Computed values

[r²SCAN+rVV10] substrate-free film of 10 cation layers cut parallel to (11-20) from a wurtzite-type AlN crystal (P63mc), with 1 H2O taken up on each face per 27 Å² cell (remark: not checked against measurements): surface stress along the cell's 4.97 Å edge (positive if tensile) = 0.31 N/m, surface stress perpendicular to the cell's 4.97 Å edge (positive if tensile) = -0.81 N/m, magnitude of the shear surface stress along the cell's 4.97 Å edge = 0.11 N/m